Within DFT (LDA), a (1 0 0)-oriented surface of alpha-cesium bifluoride (12.2 Å thick) (remark: doubtful: it includes the strain energy of another functional's geometry) is found to have a γ_surf of 0.3 J/m2.

Within PET-OMat-S (machine-learned potential), a (0 0 1)-oriented surface of Ni₂Fe in P2/m (12.1 Å thick) is found to have a γ_surf of 2.2 J/m2.

Within DFT-PBEsol, a (1 0 0)-oriented surface of Cu₅Ni in C2/m (12.2 Å thick) is found to have a γ_surf of 1.7 J/m2.

Within DFT-PBE, the (010) surface of ZrTaMo in Cmmm (13.9 Å film) is found to have a γ_surf of 1.8 J/m2.

A (101̄0)-oriented surface of Re₂N in P6₃/mmc (4.9 Å thick) was studied in PET-OMat-S (machine-learned potential), where its γ_surf equals 1.8 J/m2.

Within DFT-PBEsol, the (11-20) surface of Ge5SiC2 in P3m1 (7.2 Å film) is found to have a γ_surf of 0.7 J/m2.

A (1 0 0)-oriented surface of HZO in I4̄m2 (6.0 Å thick) was studied in DFT-PBEsol, where its γ_surf equals 1.1 J/m2.

Within DFT (LDA), a (101̄0)-oriented surface of w-aluminum nitride (10.7 Å thick) is found to have a γ_surf of 2.5 J/m2.

A (101̄0)-oriented surface of wurtzite mercury sulfide in P6₃mc (14.7 Å thick) was studied in Stillinger-Weber (force field), where its γ_surf equals 0.6 J/m2.

A (1 1 0)-oriented surface of ZnCdTe₂ in I4̄2d (11.1 Å thick) was studied in PBE+D3(BJ) (remark: doubtful: it includes the strain energy of another functional's geometry), where its γ_surf equals 0.4 J/m2.

A (112̄0)-oriented surface of rhombohedral antimony (6.6 Å thick) was studied in DFT (LDA) (remark: doubtful: it includes the strain energy of another functional's geometry), where its γ_surf equals 0.6 J/m2.

Within MACE-MPA-0 (machine-learned potential), the (10-10) surface of HfTi2N3 in P-3m1 (10.7 Å film) is found to have a γ_surf of 2.5 J/m2.